According to DFT (r2SCAN), Ru₃Al intermetallic in Fm3̄m has a net magnetization of 0.6 μ_B/atom.
At the HSE03 level, the vanadium selenide VSe in P6₃/mmc (cell parameters taken from NiSe) shows a net magnetization of 1.1 μ_B/atom.
At the DFT-PBE level, FeSe2 in Pnnm (on the lattice of FeTe2) shows a net magnetization of 0.7 μ_B/atom.
At the DFT-PBEsol level, MgBNi3 in Pm-3m (on the lattice of MgCNi3) shows a net magnetization of 0.0 μ_B/atom.
According to optB88-vdW, NiRu intermetallic in R3̄m (cell parameters taken from NiCu) has a net magnetization of 0.0 μ_B/atom.
At the DFT-PBEsol level, IrPtAg2 in P4/mmm shows a net magnetization of 0.1 μ_B/atom.
At the DFT (LDA) level, CsVBr3 in P63/mmc (on the lattice of CsCdBr3) shows a net magnetization of 0.6 μ_B/atom.
According to DFT (r2SCAN), the ruthenium aluminum nitride RuAlN₂ in P4̄m2 has a net magnetization of 0.2 μ_B/atom.
According to DFT (r2SCAN), the nickel antimonide NiSb in P6₃/mmc (cell parameters taken from NiAs) has a net magnetization of 0.0 μ_B/atom.
According to DFT-PBEsol, NiCuAl₂ intermetallic in P4/mmm (cell parameters taken from PtCuAl₂) has a net magnetization of 0.0 μ_B/atom.
According to DFT (LDA), the ruthenium cobalt silicide RuCoSi in F4̄3m has a net magnetization of 0.4 μ_B/atom.
At the PBE+U level, the potassium vanadium fluoride KVF₃ in Pm3̄m (cell parameters taken from KMgF₃) shows a net magnetization of 0.6 μ_B/atom.
At the DFT (r2SCAN) level, Cr3Si-type CoV₃ (cell parameters taken from V₃Ir) shows a net magnetization of 0.0 μ_B/atom.
According to DFT-PBEsol, NiRuCu₂ intermetallic in I4/mmm (cell parameters taken from NiAgCu₂) has a net magnetization of 0.5 μ_B/atom.
According to hybrid DFT (HSE06), the titanium chloride TiCl₂ in Fm3̄m has a net magnetization of 0.7 μ_B/atom.
At the WC level, TiNiSn intermetallic in F4̄3m (cell parameters taken from HfNiSn) shows a net magnetization of 0.0 μ_B/atom.